Simulation summary

Calculations on CaTlH (calcium thallium hydride) [P4/nmm] with r2SCAN yield a mean interband ε2 from 800 to 2500 nm of 10.
Calculations on LaRuIrP2 [P4/nmm] with r2SCAN yield a mean interband ε2 from 800 to 2500 nm of 22.
Calculations on HfNbGeC [P-3m1] with r2SCAN yield a mean interband ε2 from 800 to 2500 nm of 35.
With r2SCAN, we obtain for LaHgGe (lanthanum mercury germanide) [C2/m] a mean interband ε2 from 800 to 2500 nm of 31.
Calculations on Hf4GeSe5 [C2/m] with r2SCAN yield a mean interband ε2 from 800 to 2500 nm of 4.8.
Calculations on La2MgInN (lanthanum magnesium indium nitride) [P4/mmm] with r2SCAN yield a mean interband ε2 from 800 to 2500 nm of 23.
Calculations on Sc6PtAs2Se3 [C2/m] with r2SCAN yield a mean interband ε2 from 800 to 2500 nm of 19.
Calculations on Ta2GaAl [Cmcm] with r2SCAN yield a mean interband ε2 from 800 to 2500 nm of 39.
Calculations on Hf4Bi2SbAs [P-3m1] with r2SCAN yield a mean interband ε2 from 800 to 2500 nm of 34.
With r2SCAN, we obtain for La2CuPN [P2_1/m] a mean interband ε2 from 800 to 2500 nm of 13.
With r2SCAN, we obtain for Cr2B (dichromium boride) [Pnma] a mean interband ε2 from 800 to 2500 nm of 45.
Calculations on DyScSb (dysprosium scandium antimonide) [P4/nmm] with r2SCAN+rVV10 yield a mean interband ε2 from 800 to 2500 nm of 18.
Calculations on intermetallic NdPtSn [P-62m] with r2SCAN yield a mean interband ε2 from 800 to 2500 nm of 20.
Calculations on intermetallic V2Ni6Ir [C2/m] with r2SCAN yield a mean interband ε2 from 800 to 2500 nm of 64.
With r2SCAN, we obtain for CrRh2O6 (chromium rhodium oxide) [P4_2/mnm] a mean interband ε2 from 800 to 2500 nm of 12.
With r2SCAN, we obtain for CaCu4P3 (calcium copper phosphide) [P4/mmm] a mean interband ε2 from 800 to 2500 nm of 10.